| formula | space group | functional | result |
|---|---|---|---|
| Pb₂V₃O₉ | No. 9 | r2SCAN+U | effective hole mass parallel to b 19 m0; effective mass of holes at 14° to the a-axis 20 m0; hole effective mass at 14° from the c* axis 28 m0 |
| WMnPd₆ | No. 123 | DFT-r2SCAN | Fermi-level DOS including spin-orbit effects 0.32 per eV per atom |
| Ba₃YInS₆ | No. 167 | r2SCAN+rVV10 | hydrostatic pressure coefficient of the energy gap 56.8 meV/GPa; calculated derivative of the band gap with respect to ln V -3.11 eV; bulk modulus −V(∂P/∂V) 54.7 GPa |
| Sc₅Co₂Sn | No. 140 | DFT-r2SCAN | magnetization M 0.00 μ_B/atom |
| PdSbSe₄ | No. 12 | r2SCAN+rVV10 | avg. Bader vol. (Pd) 15.5 Å³; avg. Bader vol. (Sb) 19.0 Å³; avg. Bader vol. (Se) 26.8 Å³ |
| Sc₄Pd₃Ag | No. 123 | DFT-r2SCAN | absorptive part ε_2 of the interband dielectric function averaged from 800 to 2500 nm 9.6 |
| Gd3Ag2Al7 | R-3m | DFT-r2SCAN | ε_2^inter(3 eV) 18; ε_2^inter(5 eV) 7.2 |
| LaScRu | No. 129 | DFT-r2SCAN | Sc NQCC (absolute value) 11.3 MHz; Sc NQR frequency ν_NQR (highest line) 2.43 MHz; main component V_zz of the EFG tensor at Ru 15.6 ×10²¹ V/m²; η of the EFG at Ru 0.00; Ru NQCC (absolute value) 174 MHz; Ru NQR frequency ν_NQR (highest line) 52.1 MHz |